| compound | symmetry | case | functional | result |
|---|---|---|---|---|
| rhombohedral KScIn2Br6 | R3, no. 146 | ordered, space group R3, 70% unlike pairs | DFT-PBEsol | formation energy from the elements -1.40 eV atom⁻¹ |
| triclinic C16H48Ge4In2P2 | P-1, no. 2 | - | DD-r2SCANH | calculated band gap 6.42 eV |